DFT-HSE06 run on MnGaSi (space group I4/mmm), +2% biaxial strain in the (001) plane, other dimensions held finished: density of electronic states g(E) within roughly 0.2 eV on either side of the Fermi level = 0.202 states/eV per atom, strain energy = 12.29 meV atom⁻¹, average in-plane normal stress (+ tensile, − compressive) = 7.132 GPa
DFT (LDA) run on Ta3Rh5 (space group Cmmm) finished: density of electronic states g(E) within roughly 0.2 eV on either side of the Fermi level = 0.810 states/eV per atom
r²SCAN+rVV10 run on ScNbRh4 (space group F-43m) finished: density of electronic states g(E) within roughly 0.2 eV on either side of the Fermi level = 1.183 states/eV per atom
DFT-HSE06 run on Ta2NbWC2 (space group P3m1) finished: density of electronic states g(E) within roughly 0.2 eV on either side of the Fermi level = 0.252 states/eV per atom
HSE12s run on AgAl5 (space group C2/m) finished: density of electronic states g(E) within roughly 0.2 eV on either side of the Fermi level = 0.367 states/eV per atom
HSEsol+SOC run on Ag2Au (space group I4/mmm), under biaxial strain of +2% in the (001) plane finished: density of electronic states g(E) within roughly 0.2 eV on either side of the Fermi level = 0.205 states/eV per atom, average electron speed at the Fermi level = 13.56 10⁵ m/s, strain energy = 4.584 meV atom⁻¹, average in-plane normal stress (+ tensile, − compressive) = 2.137 GPa
DFT (LDA) run on SrAg2Y (space group Fm-3m) finished: density of electronic states g(E) within roughly 0.2 eV on either side of the Fermi level = 0.735 states/eV per atom, average electron speed at the Fermi level = 5.251 10⁵ m/s, polycrystalline shear modulus in the Voigt-Reuss-Hill approximation = 23.09 GPa, aggregate Young's modulus Y (VRH) = 61.36 GPa, C11 = 85.05 GPa, C12 = 47.05 GPa
OFR2 run on BaCa2MgO (space group P4/mmm), on the lattice of BaSr2MgO finished: density of electronic states g(E) within roughly 0.2 eV on either side of the Fermi level = 0.652 states/eV per atom
vdW-DF3-opt1 run on WPdPt (space group Cmcm) finished: density of electronic states g(E) within roughly 0.2 eV on either side of the Fermi level = 0.637 states/eV per atom
DFT-r2SCAN run on ZrWMoN2 (space group Cc) finished: density of electronic states g(E) within roughly 0.2 eV on either side of the Fermi level = 0.380 states/eV per atom
DFT (LDA) run on Y6InBiO2 (space group Fm-3m) finished: density of electronic states g(E) within roughly 0.2 eV on either side of the Fermi level = 0.854 states/eV per atom
rSCAN run on BaWF6 (space group Fm-3m) (remark: doubtful: the average over energy may be far from the value at the Fermi level itself, and can even change the other way) finished: density of electronic states g(E) within roughly 0.2 eV on either side of the Fermi level = 1.972 states/eV per atom